DFT results

hydroxylated MgO(111), with 13.1 bridging OH per nm², surface Mg atom (bonded to 5 O, and to O of the adsorbate; 1.1 Å below the adsorbate-free surface's top heavy atom; one of 3 alike) beside the adsorbed product of the step OH* + CF3COOH → O2CCF3* + H2O, coverage 1.09 per nm² by PBEsol ΔSCF on r²SCAN+rVV10 geometries (remark: its lab check passed, but had no case like this; its calibration, in a metal, may not carry over; the product may have lower forms) -> binding energy E$_{b}$ of the magnesium 2p3/2 level with respect to the vacuum level of the surface without adsorbates (calibrated to one measured line) 51.75 eV